Computed values

With ωB97X-D3(BJ), we obtain for the gas-phase formation of Ta(CH$_{3}$O)(OH)$_{4}$ and CH$_{3}$OH from Ta(CH$_{3}$O)$_{2}$(OH)$_{3}$ and H$_{2}$O by protonolysis a Ta-O distance (reacting bond in the first reactant) of 1.89 Å, a Ta-O Mayer bond order (reacting bond in the first reactant) of 1.13, a Hirshfeld charge on the Ta in the first reactant of 0.87 e, a H-O distance (reacting bond in the second reactant) of 0.96 Å and a H-O Mayer bond order (reacting bond in the second reactant) of 1.00.
With B3LYP-D4/C-PCM, we obtain for the Ta$_{2}$O$_{5}$ cluster model TaO(OH)$_{2}$-OTaO(OH)$_{2}$ in the intermediate state of its Ta–O bond-breaking reaction with F⁻ in water (2 further explicit waters, etchant at 1 mol/L, a path on which the metal first binds the new group; at this point: with the bond whole and a new group other than water on the metal) a Ta-O distance (bond to the leaving group) of 1.937 Å, a Ta-F distance (new bond) of 1.979 Å and an angle between the new bond and the bond to the leaving group of 152 degrees.
With B3LYP-D4/C-PCM, we obtain for the second transition state in the aqueous cleavage of the Ta-O bond of TaO(OH)2-OTaO(OH)2 (a cluster model of Ta2O5) by F⁻ (4 further explicit waters, etchant at 1 mol/L, a path on which the metal first binds the new group; at this point: 2 H transfers) a Ta-O distance (bond to the leaving group) of 2.041 Å and a magnitude of the imaginary frequency of 764 cm-1.